First-principles data

Task: estimate the HSE06 result for Si_S defect in a free-standing 1T-ZrS2 monolayer (remark: depends on the cell's size; not checked against measurements).
Answer: formation energy when neutral (from diamond-structure Si and α-S) 4.77 eV

Task: estimate the r²SCAN+rVV10 result for a supported Pd_6 cluster on bare GaAs(110) (lowest heaped or upright form) (remark: an atom lies within the surface).
Answer: closest Pd···Pd contact within the cluster 2.66 Å, min. distance to a surface arsenic atom 2.35 Å, cluster charge by Bader (QTAIM) partitioning -1.40 e, net spin magnetization of the cluster by Hirshfeld partitioning 0.0 μ_B and binding energy of the cluster to the surface, relative to the free cluster in the same frozen geometry (positive if bound) 15.62 eV

Task: estimate the r2SCAN result for an interstitial carbon atom paired with a substitutional phosphorus atom on the molybdenum site in Mo (space group Im-3m) (108-site supercell, 1.76 Å apart, sharing no host neighbours, C beside 5 Mo).
Answer: change in total relaxation volume on association of the two defects -2.4 Å3, max. displacement of a matrix atom 0.18 Å, Bader charge on C -1.75 e, closest C-Mo contact 2.06 Å, Bader charge on P -0.11 e and closest P-Mo contact 2.48 Å

Q: What does r2SCAN give for the Zr-vacancy pair (Zr_Sc–V_O) in cubic Sc2O3 (space group Ia-3) (charge +1, on the Sc site with 6 O at 2.08 to 2.16 Å, atom: Zr with 5 O at 2.06 to 2.15 Å, part of the defect)?
A: The Zr Bader charge q (ground state) is 1.73 e.

Task: estimate the LAK on r²SCAN geometries result for an O atom (bonded to 1 Ga and 2 Zn; to 1 Ga and 3 Zn without the defect; 2.76 Å from the defect) at an O vacancy (charge +2; the missing O was bonded to 4 Zn; nearest metals Zn at 2.4 Å, Zn at 2.5 Å, Zn at 2.7 Å, Zn at 2.8 Å and Zn at 3.2 Å) in amorphous Ga-Zn oxide (Ga:Zn = 1:2) (remark: such values missed their lab check; a learned potential made the glass).
Answer: ¹⁷O quadrupole coupling constant (C_Q) 5.06 MHz

Task: estimate the r2SCAN result for an O atom (bonded to 2 In and 1 Ga; 2.45 Å from the defect) at an O vacancy holding one H (charge -1; as H on metal; the missing O was bonded to 2 In and 1 Ga; nearest metals In at 1.8 Å, In at 1.8 Å, Ga at 2.1 Å, In at 3.1 Å and Ga at 3.2 Å) in amorphous In-Ga-Zn oxide (In:Ga:Zn = 4:2:3) (remark: not checked against measurements; a learned potential made the glass; it may ionize in a larger cell; metals trap two of the electrons, and in HSE06 such forms are almost never as stable as charge +1; without the cell's charged background, about 0.2 eV higher per unit of positive charge; with the core hole its sign may differ).
Answer: initial-state ΔBE(O 1s) vs. the O mean in the defect-free film 0.09 eV and initial-state oxygen 1s core-electron binding energy minus that of the same atom without the defect -0.17 eV

Q: What does RPBE//r²SCAN+rVV10 give for the reaction HCl(g) → Cl(surface) + 1/2 H2(g) on Cl adsorbed on clean Au(111), coverage 20.6 nm⁻² (0.87 nm² cell) (remark: r2SCAN+rVV10 missed its lab check; a lower structure may exist; a rebuilt layer, which a real surface needn't reach)?
A: The mean reaction energy between zero coverage and this coverage is 0.65 eV.

Task: estimate the LAK on r²SCAN geometries result for an O atom (neighbours Ga at 1.94 Å (which has 4 O), Zn at 1.97 Å (4 O), Zn at 2.06 Å (4 O), Zn at 2.13 Å (4 O); 2.93 Å from the defect) at an O vacancy holding one H (charge +1; as H on metal; the missing O was bonded to 1 Ga and 2 Zn; nearest metals Ga at 1.8 Å, Zn at 2.1 Å, Zn at 2.8 Å, Zn at 3.2 Å and Zn at 3.3 Å) in amorphous InGaZnO_x (In/Ga/Zn molar ratio 1/1/4) (remark: such values missed their lab check; a learned potential made the glass).
Answer: ¹⁷O quadrupole coupling constant (C_Q) 2.58 MHz and electric-field-gradient (EFG) asymmetry η 0.46

Q: What does PBEsol at r²SCAN's lattice give for the Cd-Si pair (Cd_Ga–Si_Ga) in GaN (gallium nitride) (charge 0, C1 symmetry, local vibrational mode: the 3rd highest of 10 found about its light atoms, mainly a stretch of N-Si) (remark: the defect has a further local mode, which wasn't calculated; may lie within the host's longitudinal optical band)?
A: The harmonic wavenumber is 748 cm^-1.

Task: estimate the r²SCAN+rVV10 on rev-vdW-DF2 geometries result for an ordered monolayer of the phosphonic acid C12H27O3P (R-PO(OH)2 → RPO3H* + ½ H2, R = dodecyl) on clean θ-TaN(0001) slab terminated in Ta (3.36 molecules per nm², 1 per cell) (remark: this kind of calculation missed its lab check; such changes were mostly too negative; a packing that reacted further is lower, so the layer may not last).
Answer: overlayer-induced change in work function ΔW -3.20 eV

Task: estimate the PBEsol ΔSCF on r²SCAN+rVV10 geometries result for a surface Zr atom (bonded to 6 O; 1.8 Å below the adsorbate-free surface's top heavy atom) beside reacted Hf(NEt2)4 (turned into C16H41HfN4 (with H from the slab, on O)) on hydroxylated monoclinic ZrO2(-111) surface (4.5 bridging OH/nm²) (coverage 0.56 per nm²) (remark: its lab check passed, but had no case like this; its calibration, in a metal, may not carry over; other products may be lower; less sure for a transition metal in a compound).
Answer: Zr 3d5/2 binding energy (referenced to the vacuum level of the adsorbate-free surface, calibrated to one measured line) 185.85 eV

Q: What does HSE06 give for an O vacancy near the interface of Al2O3/SiO2 on the (001) surface of Si (1.4 Å into the amorphous SiO2 from interface 4, the lower (001) face of Si against SiO2, at a site bonded to 2 Si) (remark: one site in one model)?
A: The total spin magnetization in charge state +1 is 1 μ_B, the shortest Si-Si distance across the vacancy in charge state +1 is 4.29 Å and the largest Hirshfeld atomic magnetic moment, on Si, in charge state +1 is 0.66 μ_B.

Task: estimate the r²SCAN+rVV10 result for a free-standing (110) film of 8 cation layers cut from monoclinic (P21/c) Hf0.5Zr0.5O2 (Hf and Zr in alternate planes, with 3 NH3 taken up on each face per 38 Å² cell) (remark: not checked against measurements; some molecules are loosely bound and turn easily; sensitive to the arrangement of H).
Answer: average cation Bader charge in cation layer 1 (counted from the surface with the higher vacuum level) 2.62 e, average cation Bader charge in cation layer 2 (counted from the surface with the higher vacuum level) 2.66 e, average cation Bader charge in cation layer 3 (counted from the surface with the higher vacuum level) 2.66 e, average cation Bader charge in cation layer 4 (counted from the surface with the higher vacuum level) 2.66 e, average cation Bader charge in cation layer 5 (counted from the surface with the higher vacuum level) 2.66 e and average cation Bader charge in cation layer 6 (counted from the surface with the higher vacuum level) 2.66 e

Task: estimate the LAK on r²SCAN geometries result for a Ga atom (bonded to 4 O at 1.84 to 1.88 Å) in amorphous Ga-Zn-O with Ga:Zn = 1:1 (defect-free, quenched sample 4) (remark: such values missed their lab check; a learned potential made the glass).
Answer: ⁷¹Ga quadrupolar coupling constant C_Q 14.9 MHz

Q: What does r²SCAN+rVV10 give for the reaction SiCl3* + H* → SiCl2* + HCl(g) (elimination from an adsorbed fragment; the group's Cl leaves with the other site's H) at two neighbouring atoms of a step's edge (Si-SiCl3 and Si-H) on otherwise hydrogen-covered silicon (001)-(2×1) surface with SB steps in the nonrebonded configuration (4.73 nm² cell) (remark: not checked against measurements; a lower path may exist)?
A: The reaction barrier is 3.20 eV.

Q: What does optB88-vdW//rev-vdW-DF2 give for Al–F bond cleavage in Al(N(CH3)2)F2* yielding Al(N(CH3)2)F* and F* on the Al/Ru termination of RuAl(110) (remark: this method puts whole depositions too far uphill)?
A: The reaction energy relative to isolated adsorbed species, without coadsorbate interactions is 0.66 eV.

Q: What does r2SCAN give for InSb (space group F-43m) doped with 4.5×10²⁰ cm⁻³ Mg occupying 3.12% of the In sublattice (periodic array of neutral dopants, at the undoped r2SCAN+rVV10 lattice, no spin-orbit coupling) (remark: the same calculation in HSE06 missed its lab check)?
A: The theoretical bandgap shift of the undoped host with the same number of holes and a uniform compensating background is 0.004 eV, the optical band gap widening (undoped host, same hole concentration, jellium background) is 0.407 eV, the conductivity effective mass of the undoped host with an equal hole concentration in jellium is 0.377 mₑ and the unscreened plasma energy of the undoped host at the same hole concentration with a jellium background is 1.28 eV.

Task: estimate the LAK on r²SCAN geometries result for an O atom (bonded to 1 In and 3 Zn; 2.44 Å from the defect) at interstitial H (charge -1; as a hydroxyl; nearest metals Zn at 2.4 Å, Zn at 2.4 Å, Zn at 2.7 Å, Zn at 2.8 Å and Zn at 2.9 Å) in amorphous In-Zn-O with In:Zn = 1:3 (remark: such values missed their lab check; a learned potential made the glass; it may ionize in a larger cell; metals trap two of the electrons, and in HSE06 such forms are almost never as stable as charge +1; includes a lasting rearrangement of the glass).
Answer: ¹⁷O quadrupole coupling constant (C_Q) -3.01 MHz

Q: What does LAK on r²SCAN geometries give for an O atom (bonded to 2 Ga and 2 Zn; 2.55 Å from the defect) at interstitial H (charge +1; as a hydroxyl; nearest metals Ga at 2.3 Å, Ga at 2.4 Å, Zn at 2.5 Å, Zn at 2.6 Å and Ga at 3.1 Å) in amorphous In-Ga-Zn oxide (In:Ga:Zn = 1:4:1) (remark: such values missed their lab check; a learned potential made the glass)?
A: The ¹⁷O quadrupole coupling constant (C_Q) is 1.60 MHz.

Q: What does PBEsol on rescaled r²SCAN geometries give for a freestanding 0.62-nm-thick (010)-oriented thin film of TiSi2 (titanium silicide) (space group Fddd) (with a the shortest axis and c the longest, 9 atomic layers, both faces Si-terminated and cut 0.72 Å above the next Ti layer, with 4.9 H atoms/nm² adsorbed in an ordered layer on the top face, 300 K, current along [100]) (remark: not checked against measurements)?
A: The G_ball/W is 2.72 G₀/nm, the Sharvin conductance per unit area is 0.343 ×10¹⁵ S/m², the ballistic conductance per area normalized to the bulk value is 0.510, the CRTA conductivity divided by the bulk value at identical τ is 0.270 and the fraction of the adsorbate-free film's ballistic conductance along the same lattice direction is 0.682.

Q: What does HSE06 on r²SCAN geometries give for a Ga atom (with a share of the trapped electrons; neighbours O at 1.90, 1.92 and 1.92 Å; nearest metal Ga at 3.08 Å; 1.56 Å from the defect) at an O vacancy with one H 2.6 Å away (charge -1; as H on metal; the missing O was bonded to 2 In and 1 Ga; the metals nearest to the vacant site are Ga at 1.6 Å, In at 1.9 Å, In at 2.0 Å, Ga at 3.6 Å and In at 3.7 Å) in amorphous In-Ga-O with In:Ga = 1:1 (remark: such values missed their lab check; a learned potential made the glass; metals trap two of the electrons, and in HSE06 such forms are almost never as stable as charge +1)?
A: The ⁷¹Ga quadrupolar coupling constant C_Q is -13.4 MHz and the electric-field-gradient (EFG) asymmetry η is 0.75.

Task: estimate the ωB97X-D3(BJ) result for Pt(CH3)2(CO) + Cl2 → Pt(CH3)2Cl2(CO) (gas phase, oxidative addition).
Answer: Hirshfeld partial charge on the Pt atom of the first reactant 0.26 e, length of the Cl-Cl bond of the second reactant that undergoes reaction 1.98 Å, MBO(Cl–Cl) for the reacting bond in the second reactant 1.10 and q_Hirshfeld(Cl) at the reaction site in reactant 2 0 e

Task: estimate the rev-vdW-DF2 result for the reaction Ru(C6H6)(chd)* → Ru(chd)* + C6H6* on Ru(10-15) precovered with 11.8 H per nm² (1.69 nm² cell, chd: 1,3-cyclohexadiene).
Answer: transition-state Ru–C bond length for the bond being broken 2.41 Å, TS imaginary mode frequency with a frozen slab (absolute value) 310 cm^-1, net Bader charge on the adsorbate in the activated complex -0.11 e and zero-point vibrational energy correction to the forward reaction barrier -0.04 eV

Task: estimate the r²SCAN on HSE06 geometries result for the Al-Be pair (Al_B–Be_B) in h-BN (space group P63/mmc) (at the measured lattice, charge 0, spin 1/2, about C1 symmetry, nucleus: B with 3 N at 1.41 to 1.44 Å, 1.41 Å from the atom with the most spin).
Answer: ¹¹B quadrupolar coupling constant CQ 3.88 MHz and local spin population from Voronoi analysis -0.006 electrons